First-principles data

DFT (LDA) run on (010)-oriented CsSSe2V surface (P-1), 6.6 Å slab (remark: doubtful: it includes the strain energy of another functional's geometry) finished: surface energy γ = 0.30 J m⁻²
MACE-MPA-0 (machine-learned potential) run on (110)-oriented Ba2SrZn surface (P4mm), 11.4 Å slab finished: surface energy γ = 0.32 J m⁻²
MACE-MPA-0+D3(BJ) (machine-learned potential) run on (110)-oriented MgO4S surface (I41/amd), 7.0 Å slab finished: surface energy γ = 0.75 J m⁻²
DFT (LDA) run on (010)-oriented Ge3O4 surface (Pbam), 16.7 Å slab (remark: doubtful: it includes the strain energy of another functional's geometry) finished: surface energy γ = 0.53 J m⁻²
WC run on (10-10)-oriented PtV3Zr2 surface (P63/mmc), 8.8 Å slab (remark: doubtful: it includes the strain energy of another functional's geometry) finished: surface energy γ = 2.68 J m⁻²
SevenNet-l3i5 (machine-learned potential) run on (10-10)-oriented O3Te surface (R-3c), 7.2 Å slab finished: surface energy γ = 0.98 J m⁻²
r²SCAN+D3(BJ)-ATM run on HgTl2SnI4 (C2/m), (010) surface, 11.6 Å film finished: surface energy γ = 0.24 J m⁻²
DFT-PBEsol run on (001)-oriented CrW2 surface (I4/mmm), 13.7 Å slab finished: surface energy γ = 4.27 J m⁻²
r²SCAN+D3(BJ)+SOC run on (010)-oriented Hg2InRbTe4 surface (I222), 8.8 Å slab finished: surface energy γ = 0.20 J m⁻²
DFT (LDA) run on (10-10)-oriented Se2TeZn3 surface (P63mc), 7.1 Å slab (remark: doubtful: it includes the strain energy of another functional's geometry) finished: surface energy γ = 0.45 J m⁻²
HISS run on (11-20)-oriented AlC2Nb4Si surface (P-6m2), 4.7 Å slab (remark: doubtful: it includes the strain energy of another functional's geometry) finished: surface energy γ = 2.70 J m⁻²
DFT-HSE06 run on (010)-oriented Pd2Si2Zr surface (Cmc21), 22.4 Å slab (remark: doubtful: it includes the strain energy of another functional's geometry) finished: surface energy γ = 1.96 J m⁻²
DFT-PBEsol run on (11-20)-oriented Br6GeRbSc surface (P312), 10.5 Å slab finished: surface energy γ = 0.16 J m⁻²
CHGNet 0.3.0 (machine-learned potential) run on Zn2CdTe3 (Cmc21), (100) surface, 13.1 Å film finished: surface energy γ = 0.05 J m⁻²
DFT-r2SCAN run on (010)-oriented CMgN2 surface (Pnma), 4.9 Å slab finished: surface energy γ = 0.87 J m⁻²
PET-OMAD-S (machine-learned potential) run on V4NiGa (Cmmm), (010) surface, 12.4 Å film finished: surface energy γ = 3.26 J m⁻²
vdW-DF3-opt1 run on HfRhAl (Pnma), (001) surface, 11.2 Å film (remark: doubtful: it includes the strain energy of another functional's geometry) finished: surface energy γ = 2.10 J m⁻²
PET-OMat-S (machine-learned potential) run on (11-20)-oriented Ca2Ga2Mg2Sr surface (R-3m), 12.1 Å slab finished: surface energy γ = 0.64 J m⁻²
PET-OMat-S (machine-learned potential) run on (010)-oriented AgBrH3N surface (P21/m), 14.8 Å slab finished: surface energy γ = 0.07 J m⁻²
TM run on (0001)-oriented GaRhZn2 surface (P63/mmc), 11.9 Å slab (remark: doubtful: it includes the strain energy of another functional's geometry) finished: surface energy γ = 1.45 J m⁻²
rev-vdW-DF2 run on (110)-oriented Mg2N2Zn surface (I4/mmm), 8.8 Å slab (remark: doubtful: it includes the strain energy of another functional's geometry) finished: surface energy γ = 0.79 J m⁻²
r²SCAN+rVV10+SOC run on (001)-oriented AgSe2Y surface (P212121), 13.6 Å slab (remark: doubtful: it includes the strain energy of another functional's geometry) finished: surface energy γ = 0.69 J m⁻²
DFT-r2SCAN run on (010)-oriented Mn2S4Ti surface (C2/m), 6.6 Å slab (remark: doubtful) finished: surface energy γ = 0.38 J m⁻²
DFT-r2SCAN run on (110)-oriented Ag2Cu3 surface (P4/mmm), 7.9 Å slab finished: surface energy γ = 1.31 J m⁻²